Relaxed structures from a DFT study of Zn on Al's site next to Zr on Al's site in Al2O3 (R-3c)

They can include metastable forms and reference structures, such as a clean host or a free molecule. Learned potentials proposed many of the starting structures, and made any amorphous part.

A periodic cell (Al74O114ZnZr, charge -1, net moment 1 μB), relaxed in r2SCAN:
190
Lattice="4.7594 10.9914 -4.332 7.1392 -9.6175 -4.332 -11.8986 -1.3739 -4.332" pbc="T T T"
O -0.734 -1.49 -11.892
O 1.65 0.112 -11.9
O -0.921 1.374 -11.906
Al -0.002 -0.002 -11.064
Al 0.002 -2.75 -10.578
Al -2.381 1.374 -10.586
Al 2.382 1.375 -10.588
O 3.108 -2.86 -9.757
O -4.027 -1.267 -9.762
O -4.03 1.266 -9.753
O 0.728 1.258 -9.753
O 3.116 2.864 -9.766
O 0.918 4.132 -9.773
O -1.656 -5.38 -9.745
O -3.84 -4.113 -9.74
O 0.918 -4.13 -9.747
O -1.65 -2.856 -9.739
O 0.726 -1.263 -9.74
O 5.487 -1.261 -9.748
O -1.457 0.001 -9.745
O 3.297 -0.002 -9.744
O 5.488 1.258 -9.75
O -1.646 2.862 -9.749
O -3.833 4.117 -9.744
O -1.653 5.388 -9.747
Al -4.759 -5.489 -8.9
Al -0.007 -5.497 -8.905
Al -2.386 -1.365 -8.909
Al 2.374 -1.38 -8.907
Al 7.137 -1.366 -8.903
Al -4.756 2.744 -8.903
Al 4.757 2.743 -8.91
Al 0.018 2.752 -8.933
Al -2.38 6.869 -8.901
Al -4.757 -8.239 -8.412
Al -2.38 -4.122 -8.426
Al 2.382 -4.134 -8.432
Al -4.78 -0.011 -8.43
Al 0.001 0.007 -8.411
Al 4.755 0 -8.423
Al 9.521 0 -8.413
Al -2.383 4.128 -8.432
Al 2.392 4.136 -8.439
Al -4.768 8.241 -8.401
O 1.46 2.783 -7.656
O -0.924 -9.618 -7.575
O -3.108 -8.356 -7.578
O -5.489 -6.756 -7.57
O -0.734 -6.764 -7.586
O -3.3 -5.489 -7.584
O 1.455 -5.506 -7.589
O -5.49 -4.241 -7.581
O -0.73 -4.243 -7.586
O 4.027 -4.232 -7.583
O 1.662 -2.659 -7.617
O -3.106 -2.644 -7.579
O 6.414 -2.633 -7.584
O -5.645 -1.407 -7.587
O -0.92 -1.373 -7.564
O 3.848 -1.396 -7.603
O 8.593 -1.363 -7.574
O -3.133 -0.115 -7.621
O 1.642 -0.11 -7.561
O 6.407 -0.111 -7.586
O -5.478 1.496 -7.585
O -0.756 1.496 -7.591
O 4.045 1.492 -7.603
O 8.792 1.486 -7.577
O 6.229 2.743 -7.584
O -3.305 2.761 -7.585
O -5.492 4.015 -7.578
O -0.735 4.046 -7.598
O 4.055 4.029 -7.621
O 8.791 4.008 -7.576
O -7.865 5.605 -7.571
O -3.109 5.607 -7.583
O 1.651 5.617 -7.59
O -5.68 6.864 -7.56
O -0.926 6.879 -7.584
O -3.112 8.128 -7.572
Al -2.428 1.371 -6.752
Al -7.137 -6.871 -6.742
Al -2.387 -6.869 -6.748
Al 2.373 -6.871 -6.736
Al -4.762 -2.76 -6.741
Al 0.019 -2.783 -6.744
Al 4.774 -2.758 -6.742
Al 9.517 -2.735 -6.74
Al -7.121 1.383 -6.732
Al 2.422 1.431 -6.699
Al 7.143 1.368 -6.74
Al -4.758 5.498 -6.738
Al 0.005 5.534 -6.74
Al 4.76 5.488 -6.738
Al -2.38 9.617 -6.738
Al 2.376 -9.616 -6.254
Al -4.764 -5.494 -6.26
Al -0.004 -5.526 -6.256
Al 4.751 -5.491 -6.252
Al -2.409 -1.4 -6.272
Al 2.43 -1.406 -6.281
Al 7.135 -1.372 -6.254
Al -9.536 2.763 -6.265
Al -4.778 2.768 -6.257
Al -0.03 2.849 -6.329
Al 4.79 2.761 -6.266
Al 7.136 6.848 -6.254
Al -2.385 6.874 -6.254
Al -7.115 -1.37 -6.25
Al 2.384 6.868 -6.249
O 0.979 1.61 -5.571
O 0.835 -1.713 -5.453
O -1.891 0.124 -5.454
O 3.126 0.074 -5.473
O 3.175 2.721 -5.493
O 3.116 -8.136 -5.411
O 0.929 -6.89 -5.423
O 5.671 -6.845 -5.384
O -1.66 -5.607 -5.425
O 3.108 -5.615 -5.411
O 7.861 -5.591 -5.386
O 0.723 -4.096 -5.399
O -8.787 -4.033 -5.402
O -4.033 -4.013 -5.417
O 5.499 -4.013 -5.416
O -6.221 -2.758 -5.412
O -1.457 -2.755 -5.414
O 3.328 -2.781 -5.423
O -8.763 -1.5 -5.381
O -4.052 -1.499 -5.414
O 5.489 -1.488 -5.418
O -6.397 0.115 -5.383
O -8.603 1.368 -5.424
O -3.9 1.42 -5.402
O 5.693 1.369 -5.424
O -6.424 2.643 -5.417
O -1.656 2.645 -5.419
O -4.03 4.242 -5.418
O 5.507 4.242 -5.419
O 0.721 4.287 -5.436
O -1.464 5.508 -5.416
O 3.304 5.498 -5.413
O 0.724 6.782 -5.423
O 5.488 6.752 -5.406
O 3.096 8.34 -5.386
O 0.918 9.621 -5.41
Zr 0.077 0.096 -4.713
Al 4.764 -8.244 -4.57
Al -2.383 -4.12 -4.572
Al 2.378 -4.135 -4.573
Al -9.516 -0.006 -4.576
Al -4.758 0.004 -4.57
Al 4.731 0.007 -4.577
Al -2.377 4.13 -4.569
Al 2.379 4.092 -4.594
Al 4.753 8.227 -4.554
Al 2.384 -6.878 -4.09
Al 0.007 -2.788 -4.077
Al 4.759 -2.75 -4.096
Al -4.763 -2.742 -4.094
Al -7.139 1.366 -4.089
Al -2.423 1.388 -4.081
Al 0.011 5.502 -4.091
Al 4.751 5.487 -4.091
Zn 2.419 1.392 -3.87
O 1.653 5.434 -3.254
O 1.66 -5.404 -3.237
O -0.926 -4.136 -3.242
O 3.845 -4.132 -3.249
O -3.117 -2.861 -3.247
O 1.658 -2.899 -3.229
O -5.493 -1.267 -3.244
O -0.755 -1.337 -3.19
O 4.037 -1.278 -3.243
O -3.32 -0.001 -3.237
O 4.198 1.244 -3.205
O -5.496 1.263 -3.234
O -3.126 2.875 -3.246
O 1.577 2.997 -3.218
O -0.938 4.141 -3.244
O 3.838 4.118 -3.247
O 1.461 -0.111 -3.083
O -0.823 1.313 -3.145
Al -2.391 -1.384 -2.394
Al 2.412 -1.426 -2.363
Al -0.025 2.774 -2.379
Al 0.01 -0.031 -1.886
O -1.651 -0.124 -1.058
O 0.725 1.491 -1.064
O 0.921 -1.404 -1.017

A periodic cell (Al74O114ZnZr, charge +1, net moment 1 μB), relaxed in HSEsol:
190
Lattice="4.73 10.9236 -4.3021 7.0951 -9.5581 -4.3021 -11.8251 -1.3654 -4.3021" pbc="T T T"
O -0.733 -1.485 -11.824
O 1.599 0.078 -11.828
O -0.919 1.369 -11.817
Al -0.019 -0.011 -10.988
Al 0.002 -2.733 -10.514
Al 2.356 1.349 -10.497
Al -2.364 1.372 -10.507
O -1.645 -5.333 -9.689
O -3.814 -4.092 -9.683
O 0.918 -4.1 -9.685
O -1.642 -2.837 -9.689
O 3.086 -2.842 -9.68
O -4.008 -1.252 -9.677
O 0.717 -1.258 -9.672
O 5.445 -1.267 -9.669
O -1.454 0.003 -9.668
O 3.275 -0.013 -9.658
O 5.449 1.25 -9.685
O -4.006 1.251 -9.678
O 0.72 1.251 -9.677
O -1.637 2.846 -9.673
O 3.094 2.843 -9.693
O -3.812 4.099 -9.688
O 0.914 4.089 -9.68
O -1.648 5.352 -9.677
Al -2.367 -1.37 -8.854
Al -4.72 2.734 -8.867
Al 0.001 -5.472 -8.85
Al -4.738 -5.448 -8.836
Al 2.36 -1.374 -8.838
Al 7.091 -1.369 -8.84
Al 0.001 2.729 -8.841
Al 4.73 2.735 -8.845
Al -2.38 6.823 -8.841
Al -2.357 -4.098 -8.365
Al 2.364 -4.101 -8.367
Al -4.728 -0.004 -8.383
Al 0.006 -0.001 -8.368
Al 4.725 -0.004 -8.354
Al 9.46 0.004 -8.359
Al -2.357 4.104 -8.37
Al 2.369 4.1 -8.361
Al -4.742 8.172 -8.365
Al -4.733 -8.187 -8.347
Zn -0.036 -8.167 -8.122
O -1.006 -9.676 -7.517
O -3.082 -8.306 -7.538
O -5.459 -6.714 -7.522
O -0.814 -6.58 -7.52
O 1.447 -5.474 -7.537
O -3.304 -5.448 -7.526
O -5.471 -4.212 -7.53
O -0.717 -4.171 -7.538
O 4.01 -4.21 -7.53
O -3.081 -2.621 -7.546
O 1.649 -2.622 -7.53
O 6.37 -2.618 -7.526
O -5.641 -1.37 -7.517
O -0.912 -1.361 -7.529
O 3.812 -1.369 -7.523
O 8.535 -1.356 -7.53
O -3.101 -0.102 -7.495
O 1.638 -0.114 -7.527
O 6.369 -0.11 -7.529
O -5.444 1.466 -7.515
O -0.708 1.478 -7.528
O 4.008 1.479 -7.531
O 8.74 1.477 -7.518
O -3.278 2.745 -7.55
O 1.455 2.73 -7.529
O 6.177 2.729 -7.528
O -5.447 4.001 -7.55
O -0.716 3.982 -7.524
O 4.008 3.983 -7.528
O 8.739 3.987 -7.513
O -7.822 5.575 -7.534
O -3.091 5.569 -7.528
O 1.638 5.569 -7.518
O -5.656 6.823 -7.53
O -0.928 6.801 -7.519
O -3.097 8.058 -7.528
Al -7.101 -6.824 -6.691
Al -2.398 -6.811 -6.679
Al -4.722 -2.768 -6.714
Al 0.018 -2.733 -6.697
Al 4.728 -2.731 -6.696
Al 9.461 -2.692 -6.697
Al -7.118 1.383 -6.729
Al -2.333 1.401 -6.709
Al 2.37 1.36 -6.705
Al 7.098 1.366 -6.699
Al -4.73 5.483 -6.693
Al 0.003 5.451 -6.683
Al 4.73 5.465 -6.701
Al -2.385 9.52 -6.666
Al 2.392 -6.786 -6.65
Al -7.17 -1.43 -6.273
Al -9.523 2.845 -6.253
Al -4.746 2.809 -6.265
Al 2.392 -9.547 -6.15
Al -4.744 -5.476 -6.21
Al 4.743 -5.452 -6.208
Al -0.018 -5.445 -6.213
Al -2.303 -1.382 -6.245
Al 2.367 -1.37 -6.218
Al 7.09 -1.365 -6.214
Al 0.024 2.736 -6.211
Al 4.731 2.732 -6.22
Al -2.368 6.811 -6.207
Al 2.362 6.826 -6.216
Al 7.092 6.821 -6.217
O -8.737 1.327 -5.558
O -6.581 0.078 -5.478
O 0.913 -6.817 -5.376
O 5.651 -6.823 -5.364
O -1.652 -5.567 -5.357
O 3.099 -5.567 -5.371
O 7.804 -5.554 -5.378
O -8.744 -3.993 -5.381
O -4.017 -4.021 -5.367
O 0.73 -3.986 -5.381
O 5.452 -3.977 -5.376
O -6.175 -2.723 -5.374
O -1.433 -2.738 -5.379
O 3.281 -2.734 -5.379
O -3.922 -1.605 -5.398
O -8.777 -1.504 -5.391
O 0.725 -1.478 -5.383
O 5.452 -1.475 -5.376
O -1.648 0.122 -5.371
O 3.088 0.107 -5.395
O 0.923 1.366 -5.368
O 5.652 1.367 -5.383
O -3.734 1.525 -5.405
O -6.394 2.623 -5.441
O -1.596 2.635 -5.365
O 3.086 2.619 -5.384
O -4.002 4.227 -5.383
O 0.742 4.201 -5.359
O 5.455 4.205 -5.376
O -1.441 5.455 -5.371
O 3.289 5.47 -5.389
O 0.721 6.714 -5.377
O 5.452 6.715 -5.382
O 3.083 8.301 -5.378
O 0.923 9.556 -5.369
O 3.108 -8.069 -5.334
Zr -4.797 0.027 -4.688
Al 4.728 0.005 -4.569
Al 2.394 4.11 -4.571
Al 4.743 -8.192 -4.521
Al -2.361 -4.098 -4.539
Al 2.363 -4.097 -4.541
Al -9.505 -0.068 -4.499
Al 0.007 -0.011 -4.539
Al -2.361 4.1 -4.538
Al 4.719 8.189 -4.541
Al -0.001 -2.737 -4.068
Al 4.718 -2.737 -4.072
Al 2.364 1.342 -4.088
Al -0.006 5.467 -4.062
Al 4.735 5.475 -4.076
Al 2.37 -6.829 -4.044
Al -4.729 -2.812 -4.04
Al -2.296 1.4 -4.031
O 3.992 1.248 -3.277
O 1.641 -5.353 -3.226
O -0.919 -4.095 -3.228
O 3.809 -4.096 -3.228
O 1.634 -2.853 -3.232
O -3.089 -2.85 -3.222
O -5.455 -1.313 -3.186
O -0.718 -1.256 -3.229
O 3.984 -1.265 -3.239
O -3.212 0.015 -3.191
O 1.446 -0.007 -3.231
O -0.692 1.259 -3.211
O 1.663 2.825 -3.184
O -3.067 2.853 -3.213
O -0.901 4.097 -3.215
O 3.797 4.117 -3.249
O 1.639 5.374 -3.24
O -5.355 1.265 -3.117
Al -2.346 -1.376 -2.378
Al 2.332 -1.386 -2.394
Al -0.008 2.731 -2.351
Al -0.002 -0.006 -1.905
O 0.902 -1.381 -1.081
O -1.632 -0.115 -1.058
O 0.708 1.471 -1.057

A periodic cell (Al74O114ZnZr), relaxed in HSEsol:
190
Lattice="4.73 10.9236 -4.3021 7.0951 -9.5581 -4.3021 -11.8251 -1.3654 -4.3021" pbc="T T T"
O -0.73 -1.48 -11.832
O 1.642 0.114 -11.829
O -0.911 1.366 -11.829
Al 0 -0.008 -11.01
Al -0.004 -2.739 -10.522
Al -2.367 1.369 -10.521
Al 2.365 1.365 -10.524
O -1.644 -5.345 -9.673
O -3.813 -4.091 -9.676
O 0.913 -4.101 -9.678
O 3.086 -2.853 -9.686
O -1.642 -2.844 -9.682
O -4.002 -1.256 -9.688
O 0.712 -1.263 -9.704
O 5.462 -1.259 -9.688
O -1.457 -0.005 -9.688
O 3.277 0 -9.666
O 5.467 1.248 -9.704
O -3.998 1.254 -9.675
O 0.726 1.257 -9.666
O -1.649 2.849 -9.686
O 3.09 2.838 -9.666
O -3.809 4.099 -9.673
O 0.915 4.11 -9.704
O -1.644 5.356 -9.678
Al 2.352 -1.399 -8.865
Al 4.765 2.737 -8.865
Al -0.023 2.758 -8.865
Al -4.732 -5.455 -8.838
Al -0.004 -5.466 -8.844
Al -2.379 -1.378 -8.845
Al 7.112 -1.371 -8.845
Al -4.712 2.733 -8.828
Al -2.367 6.832 -8.844
Al -4.729 -8.184 -8.364
Al -2.366 -4.099 -8.368
Al 2.359 -4.119 -8.365
Al -4.731 -0.003 -8.362
Al -0.057 -0.014 -8.4
Al 4.77 -0.042 -8.4
Al 9.462 0.001 -8.368
Al -2.382 4.112 -8.365
Al 2.381 4.152 -8.4
Al -4.738 8.189 -8.364
O 1.565 -0.244 -7.573
O 4.158 1.477 -7.573
O 1.37 2.862 -7.573
O -0.921 -9.558 -7.527
O -3.088 -8.307 -7.527
O -5.457 -6.713 -7.522
O -0.727 -6.722 -7.527
O -3.282 -5.455 -7.53
O 1.443 -5.474 -7.528
O -5.454 -4.213 -7.525
O -0.726 -4.215 -7.53
O 3.999 -4.208 -7.525
O 1.637 -2.667 -7.523
O -3.085 -2.626 -7.53
O 6.373 -2.618 -7.532
O -5.606 -1.392 -7.533
O -0.933 -1.374 -7.537
O 3.807 -1.385 -7.548
O 8.545 -1.359 -7.53
O -3.089 -0.115 -7.532
O 6.386 -0.121 -7.537
O -5.436 1.485 -7.525
O -0.739 1.491 -7.548
O 8.743 1.479 -7.53
O -3.279 2.736 -7.525
O 6.221 2.751 -7.523
O -5.449 3.988 -7.521
O -0.764 4.012 -7.523
O 4.025 3.99 -7.548
O 8.748 3.987 -7.528
O -7.816 5.576 -7.525
O -3.097 5.582 -7.528
O 1.641 5.591 -7.537
O -5.648 6.823 -7.522
O -0.923 6.832 -7.53
O -3.094 8.086 -7.527
Al -7.093 -6.824 -6.69
Al -2.372 -6.824 -6.708
Al 2.366 -6.832 -6.69
Al -4.719 -2.739 -6.692
Al -0.016 -2.739 -6.694
Al 4.742 -2.738 -6.691
Al 9.461 -2.717 -6.692
Al -7.074 1.377 -6.685
Al -2.377 1.358 -6.691
Zr 2.365 1.365 -6.67
Al 7.11 1.355 -6.694
Al -4.735 5.462 -6.69
Al 0 5.479 -6.694
Al 4.729 5.476 -6.691
Al -2.359 9.562 -6.708
Al 2.374 -9.557 -6.22
Al -4.736 -5.455 -6.22
Al 0.003 -5.462 -6.219
Al 4.725 -5.459 -6.207
Al 2.362 -1.475 -6.204
Al -7.073 -1.362 -6.202
Al -2.369 -1.364 -6.213
Al 7.095 -1.369 -6.213
Al -9.475 2.748 -6.202
Al -4.726 2.733 -6.207
Al -0.094 2.788 -6.204
Al 4.826 2.783 -6.204
Al -2.368 6.824 -6.219
Al 2.367 6.829 -6.213
Al 7.095 6.822 -6.207
O 3.095 -8.082 -5.376
O 0.927 -6.824 -5.384
O 5.644 -6.824 -5.372
O -1.642 -5.564 -5.386
O 3.089 -5.578 -5.371
O -8.739 -3.989 -5.372
O -4.007 -3.984 -5.38
O 0.72 -3.993 -5.373
O 5.457 -3.988 -5.375
O 3.291 -2.778 -5.371
O -6.173 -2.732 -5.371
O -1.452 -2.734 -5.386
O -8.739 -1.476 -5.384
O -4.001 -1.48 -5.374
O 0.713 -1.491 -5.383
O 5.458 -1.488 -5.377
O 3.13 -0.034 -5.382
O -1.653 0.113 -5.377
O -8.543 1.363 -5.384
O -3.817 1.364 -5.375
O 0.77 1.402 -5.382
O 5.664 1.363 -5.383
O -6.367 2.619 -5.372
O -1.686 2.634 -5.371
O 3.193 2.727 -5.382
O -4.011 4.209 -5.371
O 0.717 4.224 -5.383
O 5.489 4.239 -5.371
O -1.453 5.469 -5.373
O 3.289 5.47 -5.377
O 0.723 6.72 -5.386
O 5.454 6.719 -5.375
O 3.084 8.301 -5.374
O 0.918 9.558 -5.38
O 7.809 -5.561 -5.348
O -6.356 0.113 -5.348
Al 4.735 -8.195 -4.542
Al -2.37 -4.079 -4.543
Al 2.357 -4.114 -4.526
Al -9.461 0 -4.547
Al -4.723 -0.002 -4.536
Al -0.013 -0.004 -4.516
Al 4.739 -0.009 -4.516
Al -2.377 4.111 -4.526
Al 2.367 4.109 -4.516
Al 4.724 8.187 -4.536
Al 2.387 -6.821 -4.063
Al -4.732 -2.73 -4.065
Al -0.003 -2.73 -4.06
Al 4.729 -2.737 -4.056
Al -7.089 1.36 -4.062
Al -2.371 1.368 -4.056
Al 0.002 5.463 -4.06
Al 4.735 5.464 -4.056
Zn 2.365 1.365 -3.769
O 1.644 -5.356 -3.223
O -0.92 -4.095 -3.23
O 3.812 -4.103 -3.219
O 1.639 -2.863 -3.222
O -3.097 -2.844 -3.228
O -5.449 -1.258 -3.228
O -0.768 -1.277 -3.231
O 4.015 -1.27 -3.207
O 1.353 -0.127 -3.191
O -3.287 0.001 -3.223
O 4.162 1.235 -3.191
O -5.451 1.255 -3.22
O -0.743 1.253 -3.207
O -3.095 2.845 -3.219
O 1.578 2.987 -3.191
O -0.935 4.108 -3.222
O 3.821 4.112 -3.207
O 1.643 5.399 -3.231
Al -2.378 -1.372 -2.39
Al 2.365 -1.39 -2.383
Al -0.022 2.743 -2.383
Al -0.009 -0.022 -1.9
O -1.645 -0.116 -1.069
O 0.726 1.478 -1.082
O 0.91 -1.38 -1.046

A periodic cell (Al74O114ZnZr, charge -1, net moment 1 μB), relaxed in HSEsol:
190
Lattice="4.73 10.9236 -4.3021 7.0951 -9.5581 -4.3021 -11.8251 -1.3654 -4.3021" pbc="T T T"
O -0.729 -1.482 -11.811
O 1.64 0.112 -11.819
O -0.917 1.366 -11.823
Al -0.002 -0.002 -10.987
Al 0.002 -2.733 -10.506
Al -2.366 1.366 -10.513
Al 2.367 1.367 -10.515
O -1.646 -5.346 -9.678
O -3.814 -4.088 -9.673
O 0.914 -4.104 -9.68
O -1.64 -2.839 -9.672
O 3.088 -2.843 -9.69
O -4.003 -1.257 -9.695
O 0.72 -1.253 -9.673
O 5.453 -1.252 -9.681
O -1.446 0.001 -9.678
O 3.278 -0.002 -9.678
O 0.723 1.249 -9.684
O 5.454 1.249 -9.683
O -4.006 1.257 -9.685
O -1.637 2.846 -9.681
O 3.095 2.847 -9.698
O -3.808 4.092 -9.677
O 0.914 4.105 -9.703
O -1.644 5.353 -9.68
Al 0.016 2.735 -8.868
Al -4.73 -5.455 -8.837
Al -0.007 -5.463 -8.843
Al -2.371 -1.357 -8.847
Al 2.36 -1.37 -8.845
Al 7.093 -1.358 -8.841
Al -4.726 2.727 -8.841
Al 4.729 2.726 -8.848
Al -2.365 6.826 -8.838
Al -4.728 -8.188 -8.354
Al -2.365 -4.097 -8.369
Al 2.367 -4.108 -8.374
Al -4.75 -0.01 -8.373
Al 0.001 0.007 -8.354
Al 4.726 0 -8.366
Al 9.462 0 -8.355
Al -2.369 4.102 -8.374
Al 2.377 4.108 -8.38
Al -4.737 8.19 -8.345
O 1.652 -2.641 -7.564
O 3.823 -1.388 -7.553
O -3.113 -0.116 -7.568
O 4.021 1.484 -7.55
O 1.45 2.763 -7.599
O 4.031 4.003 -7.568
O -0.919 -9.559 -7.523
O -3.088 -8.306 -7.525
O -5.454 -6.713 -7.518
O -0.729 -6.721 -7.533
O -3.282 -5.455 -7.53
O 1.445 -5.472 -7.537
O -5.455 -4.216 -7.528
O -0.725 -4.219 -7.533
O 4.003 -4.207 -7.531
O -3.087 -2.627 -7.528
O 6.375 -2.616 -7.531
O -5.613 -1.399 -7.536
O -0.916 -1.365 -7.512
O 8.538 -1.355 -7.521
O 1.634 -0.11 -7.509
O 6.368 -0.112 -7.533
O -5.443 1.489 -7.532
O -0.751 1.488 -7.537
O 8.738 1.478 -7.524
O -3.286 2.744 -7.532
O 6.189 2.727 -7.532
O -5.457 3.99 -7.527
O -0.729 4.019 -7.546
O 8.737 3.982 -7.523
O -7.815 5.572 -7.519
O -3.089 5.573 -7.53
O 1.641 5.583 -7.537
O -5.647 6.822 -7.508
O -0.922 6.837 -7.531
O -3.091 8.076 -7.52
Al -7.093 -6.829 -6.695
Al -2.372 -6.827 -6.699
Al 2.359 -6.828 -6.689
Al 0.018 -2.766 -6.697
Al -4.733 -2.743 -6.694
Al 4.744 -2.741 -6.694
Al 9.458 -2.718 -6.693
Al -7.077 1.375 -6.685
Al -2.413 1.362 -6.704
Al 2.407 1.419 -6.652
Al 7.099 1.36 -6.693
Al -4.728 5.464 -6.691
Al 0.005 5.498 -6.693
Al 4.731 5.454 -6.69
Al -2.365 9.557 -6.691
Al -0.027 2.827 -6.283
Al 2.361 -9.557 -6.212
Al -4.734 -5.461 -6.217
Al -0.005 -5.492 -6.215
Al 4.722 -5.456 -6.21
Al -7.07 -1.362 -6.208
Al -2.394 -1.392 -6.23
Al 2.414 -1.396 -6.239
Al 7.091 -1.364 -6.212
Al -9.476 2.746 -6.222
Al 4.76 2.744 -6.225
Al -4.748 2.751 -6.215
Al -2.37 6.831 -6.212
Al 2.369 6.825 -6.207
Al 7.092 6.807 -6.212
O 0.975 1.594 -5.523
O 3.154 2.703 -5.453
O 3.096 -8.084 -5.374
O 0.925 -6.847 -5.386
O -1.65 -5.573 -5.388
O 3.088 -5.581 -5.374
O 0.717 -4.068 -5.362
O -8.734 -4.006 -5.364
O -4.008 -3.988 -5.379
O 5.463 -3.987 -5.378
O 3.308 -2.763 -5.386
O -6.181 -2.741 -5.374
O -1.447 -2.739 -5.377
O 0.826 -1.698 -5.415
O -4.028 -1.491 -5.377
O 5.455 -1.48 -5.38
O -1.879 0.121 -5.415
O 3.109 0.075 -5.437
O -8.548 1.36 -5.386
O -3.874 1.412 -5.364
O 5.66 1.361 -5.387
O -6.384 2.626 -5.379
O -1.646 2.625 -5.381
O -4.005 4.217 -5.381
O 5.472 4.218 -5.382
O 0.717 4.26 -5.399
O -1.453 5.473 -5.379
O 3.285 5.465 -5.376
O 0.719 6.739 -5.386
O 5.453 6.71 -5.369
O 0.914 9.562 -5.372
O 5.637 -6.802 -5.346
O 7.812 -5.558 -5.348
O -8.71 -1.492 -5.344
O -6.358 0.115 -5.347
O 3.076 8.29 -5.349
Zr 0.069 0.091 -4.674
Al 2.363 4.068 -4.56
Al 4.735 -8.192 -4.537
Al -2.369 -4.095 -4.54
Al 2.363 -4.108 -4.541
Al -9.457 -0.006 -4.543
Al -4.728 0.003 -4.538
Al 4.704 0.006 -4.545
Al -2.362 4.104 -4.537
Al 4.723 8.177 -4.523
Al 2.369 -6.834 -4.063
Al 0.007 -2.772 -4.051
Al -4.734 -2.726 -4.066
Al 4.73 -2.733 -4.068
Al -7.095 1.358 -4.062
Al -2.408 1.38 -4.054
Al 0.011 5.468 -4.063
Al 4.722 5.454 -4.064
Zn 2.408 1.386 -3.852
O 1.65 -5.368 -3.216
O -0.923 -4.111 -3.22
O 3.819 -4.105 -3.227
O 1.648 -2.881 -3.207
O -3.097 -2.845 -3.224
O -5.458 -1.258 -3.222
O -0.748 -1.326 -3.169
O 4.012 -1.268 -3.221
O -3.301 -0.002 -3.214
O 4.172 1.236 -3.185
O -5.461 1.254 -3.212
O -3.106 2.859 -3.223
O 1.569 2.978 -3.196
O -0.933 4.116 -3.222
O 3.813 4.094 -3.224
O 1.645 5.398 -3.232
O 1.451 -0.103 -3.066
O -0.818 1.301 -3.122
Al -2.377 -1.375 -2.376
Al -0.024 2.757 -2.361
Al 2.395 -1.414 -2.348
Al 0.009 -0.027 -1.873
O -1.642 -0.124 -1.051
O 0.72 1.484 -1.056
O 0.917 -1.393 -1.013
